{"formula": "NiSi", "sg": "Pnma", "case": "pair of substitutional As on the Si site and off-centre substitutional C on the Ni site, structure type: MnP, supercell: 96 sites, pair distance: 4.22 Å, site-to-site distance: 3.48 Å, shared host neighbors: none, C coordination: 4 Si + 1 Ni", "xc": "r2SCAN", "change in relaxation volume upon pair formation [Å^3]": -0.1, "largest displacement among the host lattice atoms [Å]": 0.53, "Bader charge on As [e]": -0.11, "minimum As-Ni distance [Å]": 2.31, "distance of the arsenic atom from its nominal lattice position [Å]": 0.05, "Bader charge on C [e]": -2.53}
{"formula": "Mo", "sg": "Im-3m", "case": "Si-N pair (Si on Mo's site and interstitial N), 108-site supercell, 1.76 Å apart, sharing no host neighbours, N beside 5 Mo", "xc": "r2SCAN", "change in relaxation volume upon pair formation [Å^3]": -2.4, "largest displacement among the host lattice atoms [Å]": 0.21, "Bader charge on Si [e]": 0.36, "minimum Si-Mo distance [Å]": 2.55, "distance of the silicon atom from its nominal lattice position [Å]": 0.40, "Bader charge on N [e]": -1.83}
{"formula": "NiAl", "sg": "Pm3̄m", "case": "F-O pair (both atoms off-center substitutionals on Ni sites), CsCl structure type, 108-site cell, pair separation 2.35 Å (site separation 2.86 Å), no common host neighbour, F with 2 Al neighbours, O with 4 Al and 1 Ni neighbours", "xc": "r2SCAN", "change in relaxation volume upon pair formation [Å^3]": -1.0, "largest displacement among the host lattice atoms [Å]": 0.33, "Bader charge on F [e]": -1.01, "minimum F-Al distance [Å]": 1.87, "distance of the fluorine atom from its nominal lattice position [Å]": 1.12, "Bader charge on O [e]": -1.69}
{"formula": "Cu", "sg": "Fm3̄m", "case": "substitutional-interstitial Ir-N pair (Ir on the Cu site), 108-site cell, d_pair = 1.95 Å, 4 host neighbors in common, CN(N–Cu) = 5", "xc": "r2SCAN", "change in relaxation volume upon pair formation [Å^3]": 0.1, "largest displacement among the host lattice atoms [Å]": 0.16, "Bader charge on Ir [e]": -0.34, "minimum Ir-Cu distance [Å]": 2.52, "distance of the iridium atom from its nominal lattice position [Å]": 0.12, "Bader charge on N [e]": -1.12}
{"formula": "CuAl₂", "sg": "I4/mcm", "case": "substitutional-interstitial Si-O pair (Si on the Cu site), θ-phase, 96 lattice sites per supercell, pair distance 3.82 Å, sharing 1 host neighbour, O sitting next to 4 Al atoms", "xc": "r2SCAN", "change in relaxation volume upon pair formation [Å^3]": 0.3, "largest displacement among the host lattice atoms [Å]": 0.24, "Bader charge on Si [e]": -2.02, "minimum Si-Cu distance [Å]": 2.34, "distance of the silicon atom from its nominal lattice position [Å]": 0.01, "Bader charge on O [e]": -1.83}
{"formula": "Rh", "sg": "Fm3̄m", "case": "substitutional-interstitial Ti-N pair (Ti on the Rh site), cell with 108 lattice sites, defect–defect distance 4.26 Å, 1 bridging host atom, N 6-fold coordinated to Rh", "xc": "r2SCAN", "change in relaxation volume upon pair formation [Å^3]": -0.3, "largest displacement among the host lattice atoms [Å]": 0.12, "Bader charge on Ti [e]": 1.53, "minimum Ti-Rh distance [Å]": 2.62, "distance of the titanium atom from its nominal lattice position [Å]": 0.01, "Bader charge on N [e]": -0.88}
{"formula": "hexagonal ruthenium metal (Ru)", "sg": "P63/mmc", "case": "Cu-F complex (substitutional Cu and off-center substitutional F on two Ru sites), 96-site cell, d_pair = 3.19 Å, site-to-site distance 2.65 Å, no host neighbors in common, CN(F–Ru) = 3", "xc": "r2SCAN", "change in relaxation volume upon pair formation [Å^3]": -0.1, "largest displacement among the host lattice atoms [Å]": 0.06, "Bader charge on Cu [e]": 0.05, "minimum Cu-Ru distance [Å]": 2.64, "distance of the copper atom from its nominal lattice position [Å]": 0.03, "Bader charge on F [e]": -0.68}